Simulation summary

| crystal | space group | system | theory | remark | result |
|---|---|---|---|---|---|
| Fe3Co4 | No. 107 | - | MACE-MPA-0 (machine-learned potential) | - | Hill-averaged shear modulus G_H 89.24 GPa; Hill-averaged Young's modulus 233.1 GPa; stiffness matrix element C11 267.1 GPa; stiffness matrix element C12 173.7 GPa; stiffness matrix element C13 170.5 GPa; stiffness matrix element C33 244.1 GPa |
| Al5GaN6 | No. 157 | (10-10) surface plane, slab thickness = 4.7 Å | PBE+D3 | doubtful: it includes the strain energy of another functional's geometry | E_surf 2.7 J m-2 |